formula & symmetry & case & theory & remark & result \\
\hline
Rh5Pt3 & P4/mmm & (110) surface, 7.7 Å film & optB88-vdW & doubtful & density of states within about 0.2 eV of the Fermi level 1.674 states/eV per atom \\
Ir2NiGe4 & C2/m & (001) surface, 11.1 Å film & DFT-PBEsol & - & density of states within about 0.2 eV of the Fermi level 0.514 states/eV per atom \\
HfRu2Ge & Fm-3m & (110) surface, 4.4 Å film & DFT-HSE06 & - & density of states within about 0.2 eV of the Fermi level 0.406 states/eV per atom \\
Sr3Zn2Sn4 & - & (110) surface slab, about 9 Å thick (on the ordered crystal's own axes) & DFT-r2SCAN & - & density of states within about 0.2 eV of the Fermi level 0.471 states/eV per atom \\
Ta3VW4 & P4/mmm & (110) surface, 9.0 Å film & DFT-r2SCAN & - & density of states within about 0.2 eV of the Fermi level 0.867 states/eV per atom \\
Ba9Ga4 & I4/m & (001) surface, 8.4 Å film & optB88-vdW & - & density of states within about 0.2 eV of the Fermi level 1.029 states/eV per atom \\
Mg2La3In4 & C2/m & (110) surface, 9.0 Å film & DFT (LDA) & - & density of states within about 0.2 eV of the Fermi level 0.751 states/eV per atom \\
TaRh & - & (001) surface slab, about 11 Å thick ({0001} on the underlying hexagonal axes), with Ir for the outermost Rh & DFT-PBEsol & doubtful: the cells may differ in a second way, such as a distortion that only some of them made, so their differences needn't come from the stated change & density of states within about 0.2 eV of the Fermi level 0.682 states/eV per atom \\
Sc2RhZn & Fm-3m & (110) surface, 4.6 Å film & WC & - & density of states within about 0.2 eV of the Fermi level 1.084 states/eV per atom \\
Ni2CuAl2 & P3m1 & (11-20) surface, 4.0 Å film & DFT-PBEsol & doubtful & density of states within about 0.2 eV of the Fermi level 0.627 states/eV per atom \\
SrAl & - & (10-10) film, about 12 Å thick, with Zn for the outermost Al & DFT-r2SCAN & - & density of states within about 0.2 eV of the Fermi level 0.759 states/eV per atom \\
SrCaSi4 & I-4m2 & (100) surface, 10.8 Å film & optB86b-vdW & doubtful & density of states within about 0.2 eV of the Fermi level 0.404 states/eV per atom \\
Au2CuSn3 & P6322 & (11-20) surface, 7.4 Å film & HISS & doubtful & density of states within about 0.2 eV of the Fermi level 0.480 states/eV per atom \\
Sc5Rh4Sn & P4/mmm & (110) surface, 6.7 Å film & DFT-PBEsol & - & density of states within about 0.2 eV of the Fermi level 0.691 states/eV per atom \\
Sr4Mg3 & I4/mmm & (110) surface, 8.6 Å film & r2SCAN+D3(BJ)-ATM+SOC & - & density of states within about 0.2 eV of the Fermi level 0.894 states/eV per atom \\
HfZr2Ag & P4/mmm & - & DFT-PBEsol & - & density of states within about 0.2 eV of the Fermi level 0.741 states/eV per atom; shear modulus (Hill average) 48.45 GPa; Young's modulus (Hill average) 127.1 GPa; elastic constant C11 184.5 GPa; elastic constant C12 54.40 GPa; elastic constant C13 96.36 GPa \\
Ti8Si & I4/mmm & (100) surface, 4.3 Å film & N12 & - & density of states within about 0.2 eV of the Fermi level 1.520 states/eV per atom \\
AuSn3Sb & P21/c & (001) surface, 17.8 Å film & DFT-PBEsol & doubtful & density of states within about 0.2 eV of the Fermi level 0.490 states/eV per atom \\
L12 Pt3In & Pm-3m & - & r2SCAN+SOC & - & density of states within about 0.2 eV of the Fermi level 0.694 states/eV per atom; mean Fermi velocity 3.594 10⁵ m/s \\
ordered Zr0.75Ti0.25Se0.5Te1.5 & P2/m & 2D sheet, 2 layers & rev-vdW-DF2 & - & density of states within about 0.2 eV of the Fermi level 0.312 states/eV per atom \\
IrNi2Sb6 & P-31m & (11-20) surface, 9.9 Å film & DFT-r2SCAN & doubtful & density of states within about 0.2 eV of the Fermi level 0.463 states/eV per atom \\
UIr3 & Pm-3m & (111) surface, 9.2 Å film & DFT-r2SCAN & - & density of states within about 0.2 eV of the Fermi level 1.152 states/eV per atom \\
Zr3NbBi & C2/m & (100) surface, 10.9 Å film & DFT-r2SCAN & - & density of states within about 0.2 eV of the Fermi level 0.984 states/eV per atom \\
Sc5IrNi4 & P4/mmm & (101) surface, 9.2 Å film & vdW-DF-cx & - & density of states within about 0.2 eV of the Fermi level 0.692 states/eV per atom \\
Ta5Fe & P4/mmm & (101) surface, 12.1 Å film & mBEEF & - & density of states within about 0.2 eV of the Fermi level 0.921 states/eV per atom; spin polarisation near the Fermi level -0.33 %; largest spin moment on one atom 1.646 μB \\
D019 Co3Pt & P63/mmc & (0001) surface, 6.1 Å film & DFT-HSE06 & doubtful & density of states within about 0.2 eV of the Fermi level 0.218 states/eV per atom; spin polarisation near the Fermi level 22.42 % \\
Au3In2Bi2 & C2/m & (110) surface, 4.1 Å film & DFT-HSE06 & - & density of states within about 0.2 eV of the Fermi level 0.442 states/eV per atom \\
Ti4SnTe8 & F-43m & (001) surface, 5.6 Å film & DFT-r2SCAN & - & density of states within about 0.2 eV of the Fermi level 0.449 states/eV per atom; spin polarisation near the Fermi level 84.04 %; largest spin moment on one atom 0.902 μB \\
Rh3Ga & Pmmn & - & r2SCAN+SOC & - & density of states within about 0.2 eV of the Fermi level 0.838 states/eV per atom \\
Zr2CrZn & P4/mmm & (110) surface, 9.2 Å film & DFT-PBEsol & - & density of states within about 0.2 eV of the Fermi level 1.013 states/eV per atom; spin polarisation near the Fermi level -25.98 %; largest spin moment on one atom 2.190 μB \\
WPt2 & Cmcm & (001) surface, 6.8 Å film & DFT-r2SCAN & - & density of states within about 0.2 eV of the Fermi level 0.541 states/eV per atom \\
VSn2Se6 & R-3 & sheet, 2 layers & r2SCAN+D3(BJ) & doubtful: the cells may differ in a second way, such as a distortion that only some of them made, so their differences needn't come from the stated change & density of states within about 0.2 eV of the Fermi level 0.250 states/eV per atom \\